DFT results

When gaseous HfMe2 (name: dimethylhafnium) is calculated with B2GP-PLYP-D3(BJ)//ωB97X-D3(BJ) (remark: not checked against measurements), the anion vertical detachment energy is 0.42 eV.
When the O–Ne pair (neutral atoms, isolated) (lowest-energy spin-unrestricted solution found) is calculated with scalar-relativistic r2SCAN, the expectation value of S² (0.07 Å apart) is 0.00, the expectation value of S² (0.1 Å apart) is 0.00, the expectation value of S² (0.125 Å apart) is 0.00, the expectation value of S² (0.15 Å apart) is 0.00, the expectation value of S² (0.2 Å apart) is 2.02 and the expectation value of S² (0.25 Å apart) is 2.02.
We ran transition-state theory on ωB97M-V//r2SCAN+rVV10 with a CCSD(T) cluster correction on the reaction N-H* + GaEt3 → N-GaEt2* + C2H6 (first ligand exchange) on β-Si3N4(0001), surface coverage 6.0 NH2 nm⁻² and 6.0 NH nm⁻² (in-plane supercell area 1.50 nm²) (remark: r2SCAN+rVV10 missed its lab check on barriers) and found that its log10 of the rate constant of crossing the barrier in s⁻¹ (from the adsorbed state, 100 °C) is -7.1, its log10 of the rate constant of crossing the barrier in s⁻¹ (from the adsorbed state, 200 °C) is -3.0, its log10 of the rate constant of crossing the barrier in s⁻¹ (from the adsorbed state, 300 °C) is -0.2 and its log10 of the rate constant of crossing the barrier in s⁻¹ (from the adsorbed state, 400 °C) is 1.7.
When an O atom (neighbours Ga at 1.83 Å (which has 4 O), Zn at 1.90 Å (4 O), Ga at 1.96 Å (3 O); 2.8 Å from the defect) at interstitial H (charge -1; as H on metal; nearest metals Ga at 1.5 Å, Ga at 3.6 Å, Ga at 3.6 Å and Zn at 3.9 Å) in underdense amorphous InGaZnO4 of density 4.75 g/cm³ is calculated with LAK ΔSCF on r2SCAN geometries (remark: not checked against measurements; a learned potential made the glass; usually not the lowest form at this charge; without the cell's charged background, about 0.2 eV higher per unit of positive charge), the core-level O 1s binding-energy shift (relative to its element's mean in the defect-free film) is 0.69 eV.
When the dissociation of adsorbed CH3N(CH3)CH2C(CH2)O into adsorbed CH3N(CH2)CH2C(CH2)O and H on Cu(111) is calculated with r2SCAN+rVV10//rev-vdW-DF2 (remark: not checked against measurements), the reaction energy (each species adsorbed separately) is 0.58 eV.
We ran r2SCAN+rVV10 on the reaction N (adatom) + Sb (top layer) → N (top layer) + Sb (adatom) (an adatom's exchange into the top layer) on clean Si(001)-2×1, with its top layer of Sb (2.36 nm² cell) (remark: not checked against measurements) and found that its reaction energy is -2.23 eV.
When substitutional tungsten (W_Ga) with additional hydrogen near the a-Al2O3/a-InGa3Zn2O8 heterointerface (0.6 Å deep in a-InGa3Zn2O8, measured from interface 1) is calculated with HSE (remark: one site in one model; includes a wider rearrangement of the stack; not checked against measurements), the binding energy (positive if bound) relative to a free H atom (charge +2 before and after) is 2.67 eV and the binding energy (positive if bound) relative to a free H atom (charge +1 before and after) is 2.47 eV.
When rutile TiO2 ((110) film clamped to the lattice of RuO2, space group Cmm2, the ideal rutile cell's axes a ≤ b) is calculated with PBEsol on r2SCAN+rVV10 geometries (remark: this method missed its lab check), the optical permittivity along a is 7.54, the optical permittivity along b is 7.54 and the optical permittivity along c is 7.94.
When the aqueous conversion of [Ti(OH)(H2O)5]³⁺ (octahedral, singlet) to [Ti(OH)(H2O)6]³⁺ (pentagonal bipyramidal, singlet) (stoichiometry completed with H₂O(l)) is calculated with ωB97M-V/SMD//B3LYP-D4 with no outer waters (remark: not checked against measurements), the standard Gibbs energy change at 25 °C is 14.2 kJ/mol.
When NbOI2-type monolayer NbOI2 (at +2% biaxial strain, uniform polarization reversal at fixed lattice, s is the path length over all atoms) is calculated with r2SCAN+rVV10 (remark: not checked against measurements), the energy relative to the start at s = 0.07 Å is 5.3 meV per 8-atom cell, the energy relative to the start at s = 0.13 Å is 37.0 meV per 8-atom cell, the energy relative to the start at s = 0.21 Å is 68.7 meV per 8-atom cell, the energy relative to the start at s = 0.31 Å is 25.8 meV per 8-atom cell and the energy relative to the start at s = 0.38 Å is 9.9 meV per 8-atom cell.
When the gas-phase dissociative ionization e⁻ + BH3(NHMe2) → BH2(NHMe2)⁺ + H + 2 e⁻ is calculated with PBE0-D3(BJ)//ωB97X-D3(BJ) (remark: not checked against measurements), the thermochemical threshold energy at 0 K is 9.53 eV.
We ran r²SCAN on interstitial O at the asymmetric 52.2° grain boundary (3 -4 0)/(2 -11 10) (Σ75) in bcc W (site ranked 38 of 117 from the most stable by a learned potential, 0.66 solute atoms per nm²) and found that its shortest O-W distance is 2.08 Å, its Bader charge of the O solute is -1.29 e and its Voronoi volume of the O solute is 11.5 Å³.